DFT results

Compound  Symmetry  Theory  G-modulus [GPa]  Young's modulus (Y) [GPa]
AlHf3N2  P63/mmc  r2SCAN  140  339
monoclinic Ta5W  No. 12  r2SCAN  73  198
orthorhombic yttrium scandate  No. 62  r2SCAN+rVV10  91  235
L12 MnNi3  Pm-3m  r2SCAN+rVV10  104  265
spinel sodium molybdate  -  r2SCAN  33  85
rhombohedral ordered Hf0.5Zr0.5N  No. 166  r2SCAN+rVV10  165  412
rhombohedral Bi3InS6  No. 160  r2SCAN+rVV10  17  43
rock-salt manganese mononitride  No. 225  r2SCAN  131  323
BaIn2Te2Se2  F222  r2SCAN+rVV10  15  38
KAgBi2O4  C2/m  r2SCAN+rVV10  20  52
Nb8Ni2PdSb4  I-42m  r2SCAN  69  180
monoclinic Tl2Pt5S6  No. 14  r2SCAN  23  63